{"formula": "O vacancy with added NH near the a-HfO2/a-InGaZn4O7 interface", "case": "0.6 Å into the amorphous InGaZn4O7 from interface 1", "xc": "TASK", "remark": "one site in one model; a metastable level in HSE06; the glass itself may hold the carrier; the passivant doesn't stay bonded at the defect; the same calculation in HSE06 missed its lab check", "Et − Ev (+2/+1), a-InGaZn4O7 [eV]": 0.40}